{"formula": "cubic BN (F-43m) with Zn on 1.56% of the B sites (1.3×10²¹ cm⁻³)", "case": "periodic array of neutral dopants, at the undoped r2SCAN lattice, no spin-orbit coupling", "xc": "HSE06 on r2SCAN geometries", "remark": "not checked against measurements; its carriers are neither clearly free nor bound", "ΔEC on doping (host-core aligned) [eV]": 0.056, "fraction of spectral weight preserved at the conduction band edge [%]": 98, "Zn character at the bottom of the conduction band [%]": 2.1}
{"formula": "P63mc phase of GaN incorporating 2.7×10²¹ Hg atoms per cm³ in place of 6.25% of its Ga atoms", "case": "regularly spaced neutral dopants, constrained to the pristine r2SCAN cell, no SO coupling", "xc": "r²SCAN", "remark": "not checked against measurements", "ΔEC on doping (host-core aligned) [eV]": -0.081, "fraction of spectral weight preserved at the conduction band edge [%]": 98, "Hg character at the bottom of the conduction band [%]": 4.7, "spin splitting at the bottom of the conduction band (E_minority − E_majority) [eV]": 0.065}
{"formula": "Mn-doped InGaZnO4 (R3m, 11.1% of Zn sites substituted, 1.4×10²¹ cm⁻³)", "case": "crystalline, Ga and Zn in distinct layers, ordered neutral dopants, lattice constants fixed at pristine r2SCAN values, SOC neglected", "xc": "r²SCAN", "remark": "not checked against measurements", "ΔEC on doping (host-core aligned) [eV]": 0.041, "fraction of spectral weight preserved at the conduction band edge [%]": 84, "Mn character at the bottom of the conduction band [%]": 7.1, "spin splitting at the bottom of the conduction band (E_minority − E_majority) [eV]": 0.015}
{"formula": "4H-SiC:Sb (P63mc, 0.781% of C sites, [Sb] = 3.8×10²⁰ cm⁻³)", "case": "dopants: neutral and periodic, site: hexagonal, neighbors: 4 Si, lattice: undoped r2SCAN, site symmetry: 3m, SOC: off", "xc": "LAK on r2SCAN geometries", "remark": "not checked against measurements; another form is close in energy, and other methods may prefer it; its carriers are neither clearly free nor bound", "ΔEC on doping (host-core aligned) [eV]": -0.078, "fraction of spectral weight preserved at the conduction band edge [%]": 86, "Sb character at the bottom of the conduction band [%]": 2.0}
{"formula": "Zn2SnO4 (P4122) with 12.5% of the Zn sites occupied by W (3.1×10²¹ cm⁻³)", "case": "charge-neutral periodic doping, site bonded to 6 oxygen atoms, cell fixed to the undoped r2SCAN lattice, dopant site symmetry 2, no spin-orbit interaction", "xc": "LAK on r2SCAN geometries", "remark": "not checked against measurements", "ΔEC on doping (host-core aligned) [eV]": -0.049, "fraction of spectral weight preserved at the conduction band edge [%]": 66, "W character at the bottom of the conduction band [%]": 18, "spin splitting at the bottom of the conduction band (E_minority − E_majority) [eV]": 0.041}
{"formula": "diamond (space group Fd-3m) doped with 0.781 at.% substitutional aluminum on carbon sites (1.4×10²¹ atoms/cm³)", "case": "regularly spaced neutral dopants, constrained to the pristine r2SCAN cell, no SO coupling", "xc": "HSE06 on r2SCAN geometries", "remark": "not checked against measurements; its carriers are neither clearly free nor bound", "ΔEC on doping (host-core aligned) [eV]": 0.035, "fraction of spectral weight preserved at the conduction band edge [%]": 97, "Al character at the bottom of the conduction band [%]": 1.4}